{"compound": "MgAlGeN3", "space_group": "No. 4", "method": "r2SCAN meta-GGA", "enthalpy of formation [eV/atom]": -1.02}
{"compound": "CdIn2SnAs4", "space_group": "No. 82", "system": "(001) facet", "method": "r2SCAN+rVV10", "E_surf [J/m²]": 0.80}